Simulation summary

Task: estimate the LAK on r2SCAN geometries result for an O atom (bonded to 2 In and 1 Ga; 3.49 Å from the defect) at an O vacancy (charge +2; the missing O was bonded to 2 In and 1 Zn; nearest metals In at 2.3 Å, Zn at 2.6 Å, Zn at 2.8 Å, In at 2.9 Å and Zn at 3.2 Å) in amorphous InGaZnO_x (In/Ga/Zn molar ratio 2/1/2) (remark: such values missed their lab check; a learned potential made the glass).
Answer: oxygen-17 quadrupolar coupling C_Q 5.04 MHz

Task: estimate the r2SCAN result for a complex of one oxygen vacancy and 2 hydrogen atoms near the interface of orthorhombic-phase Hf0.5Zr0.5O2(100) on amorphous SiO2 (in orthorhombic Hf0.5Zr0.5O2, 1.8 Å from interface 1) (remark: one site in one model; the passivant doesn't stay bonded at the defect; the defect moves or rebonds away from this site; the same calculation in HSE06 missed its lab check).
Answer: Fermi energy, from the orthorhombic Hf0.5Zr0.5O2 VBM, at which charge states +4 and 0 are equally stable 2.74 eV

Q: What does r2SCAN+rVV10 give for the reaction MeOH → OMe* + H* (dissociative adsorption) on clean AlN(10-10) (surface supercell of 0.93 nm²)?
A: The change in activation energy on including ZPE, with the adsorbed state as the initial state is -0.09 eV, the zero-point correction to ETS, with the separated reactants as the zero of energy is -0.01 eV, the ΔE_ZPE of adsorption, prior to reaction is 0.08 eV and the zero-point vibrational energy (ZPVE) correction to the reaction energy of the product relative to the separated reactants is 0.06 eV.

Q: What does rev-vdW-DF2 on r2SCAN+rVV10 geometries give for one H2O molecule in GeSe2 (amorphous) (remark: not checked against measurements; a learned potential made the glass; in some cells a lower path may be missing, or the top is approximate, as no saddle converged, or one of the path's saddles is unconfirmed, so the barrier may be too low)?
A: The 5-cell median of the bottleneck energy on the easiest permeation path through the glass, relative to the permeant in vacuum is 0.05 eV and the median diffusion activation energy ED (5 cells, maximum along the most favourable pathway through the glass, measured from the most stable site) is 0.52 eV.

Task: estimate the r2SCAN result for interstitial O in amorphous In-Ga-Zn-O with an In:Ga:Zn atomic ratio of 10:1:1 (at the position where it settles into a peroxide moiety at charge 0, one O bridging In atoms at 2.17 and 2.21 Å, the other bridging In atoms at 2.16 and 2.24 Å) (remark: a learned potential made the glass; not checked against measurements, and a related check on crystals missed; a single hole may be bound too weakly; one site in one model; includes a lasting rearrangement of the glass).
Answer: (-/0) charge transition level below the CBM -0.25 eV and (-/0) charge transition level above the VBM 1.29 eV

Q: What does HSE06 on r2SCAN geometries give for a Ga atom (bonded to 5 O; to 4 O without the defect; 2.63 Å from the defect) at interstitial H (charge -1; as a hydroxyl; nearest metals Zn at 2.4 Å, Zn at 2.4 Å, Zn at 2.5 Å, Ga at 2.6 Å and Zn at 2.8 Å) in non-crystalline Ga-Zn oxide of metal composition Ga:Zn = 1:5 (remark: such values missed their lab check; a learned potential made the glass; metals trap two of the electrons, and in HSE06 such forms are almost never as stable as charge +1; the sign means little, as η is near 1)?
A: The nuclear quadrupole coupling constant C_Q of ⁷¹Ga is -15.2 MHz.

Task: estimate the HSE06 result for a Ge-on-Mg substitution in MgZn7Se8 (magnesium zinc selenide) [F-43m] (ordered alloy, chemical potentials referenced to the elemental phases) (remark: not checked against measurements).
Answer: defect formation energy with EF halfway between the VBM and CBM 3.34 eV, stable charge state q at midgap EF 1 e, formation energy E_f of the defect with charge +2 for a Fermi level at the top of the valence band 0.84 eV, formation energy E_f of the defect with charge +1 for a Fermi level at the top of the valence band 2.09 eV and formation energy E_f of the defect with charge 0 for a Fermi level at the top of the valence band 3.60 eV

Q: What does r2SCAN give for a Cl-on-P substitution in zinc blende InP (charge q = 0, off-site relaxation of Cl, quasi-interstitial beside the vacant site) (remark: rough, as an atom is too loosely held to be harmonic)?
A: The on-site force constant of Cl along the softest direction is 0.5 eV/Å², the intermediate principal value of the onsite force-constant tensor Φii of the chlorine atom is 3.0 eV/Å² and the Cl self-force constant along the stiffest principal axis is 7.0 eV/Å².

Q: What does RPBE give for Sc segregated at the Σ5 (210)[001] symmetric tilt grain boundary in bcc Mo (one impurity atom per 0.89 nm²) (remark: the same calculation in r2SCAN missed its lab check)?
A: The minimum segregation energy over all sites, relative to a substitutional site in bulk Mo (negative if bound) is -0.55 eV.

Task: estimate the PBEsol ΔSCF on r2SCAN+rVV10 geometries result for a C atom (bonded to H, 2 C and Co; one of 4 alike) of intact adsorbed CoCp2 on clean RuAl(110) (surface concentration Γ = 1.00 nm⁻²) (remark: not checked against measurements; partly dissociated, with a bond stretched by over 18%; may be in another magnetic state; at best metastable, as a reacted form is lower).
Answer: C 1s BE shift from C with 4 bonded H neighbors in CH4 vapor (WF of the adsorbate-free surface added) -1.99 eV

Task: estimate the r2SCAN result for Pd on Hf's site at the I2 stacking fault on (0001) in Hf [P63/mmc] (remark: not checked against measurements).
Answer: segregation energy at the site closest to the fault plane (negative = bound) -0.186 eV and minimum segregation energy among sites near the fault, negative if attractive -0.223 eV

Task: estimate the ωB97X-D3(BJ) result for gaseous Cr(C2H4)(CO)5⁻ (doublet, in loosely held pieces, anion of: pentacarbonyl(ethylene)chromium).
Answer: Hirshfeld charge of the chromium atom 0.14 e and Cr Hirshfeld spin population 0.30

Task: estimate the harmonic transition-state theory on r2SCAN+rVV10//rev-vdW-DF2 result for SiH2Cl2* dissociation to SiHCl2* and H* on the Ni/Si-terminated NiSi(111) surface at a preadsorbed CO coverage of 8.6 nm⁻² (A = 1.16 nm²) (remark: the same calculation in rev-vdW-DF2 missed its lab check on clean surfaces' barriers; the layer rearranges into a higher form than its reference, and a lower one may exist; the surface itself rearranges; the barrier may be too high, as the path starts above the reactants' lowest state).
Answer: log10 kb (s⁻¹ per site, unit coverages) at 300 °C 0.1

Q: What does PBEsol on HSE06 geometries give for P on Si's site with added H (charge +2; 2.7 Å into the Si from the interface; nearest its centre are H at 2.0 Å, P at 2.0 Å and Si at 2.0 Å) in a stack of SiO2/Si(001) stack (remark: atoms' shifts narrowly missed their lab check; one small model of the interface)?
A: The defect-induced initial-state Si 2p CLS of a single atom at 4.2 Å from the centre of the defect is 1.12 eV, the defect-induced initial-state O 1s CLS of a single atom at 4.5 Å from the centre of the defect is 0.75 eV, the defect-induced initial-state Si 2p CLS of a single atom at 5.0 Å from the centre of the defect is 0.67 eV, the defect-induced initial-state Si 2p CLS of a single atom at 5.4 Å from the centre of the defect is 0.61 eV and the defect-induced initial-state O 1s CLS of a single atom at 5.4 Å from the centre of the defect is 0.65 eV.

Task: estimate the r2SCAN + T-matrix and Boltzmann transport result for a B-on-As substitution in zinc blende AlAs [F-43m] (defect conc. 1E20/cm³, zero charge, 2 unpaired e⁻) (remark: this method missed its lab check; leaves out scattering by the defect's spin or reorientation; rough, as its electronic state depends on the k-points; sensitive to a small gap between the defect's levels).
Answer: phonon thermal conductivity at 300 K with the defect's mass mismatch but unchanged force constants 58.2 W m⁻¹ K⁻¹ and κ_lat at 300 K with the defect modeled as a pure force-constant perturbation 22.4 W m⁻¹ K⁻¹

Q: What does HSE06 on r2SCAN geometries give for an O atom (bonded to 1 Ga and 3 Zn; 3.99 Å from the defect) at interstitial H (charge -1; as a hydroxyl; nearest metals Ga at 2.3 Å, Ga at 2.4 Å, Ga at 2.6 Å, Ga at 2.7 Å and Zn at 3.1 Å) in non-crystalline Ga-Zn oxide of metal composition Ga:Zn = 5:1 (remark: such values missed their lab check; a learned potential made the glass; metals trap two of the electrons)?
A: The oxygen-17 quadrupolar coupling C_Q is 2.42 MHz.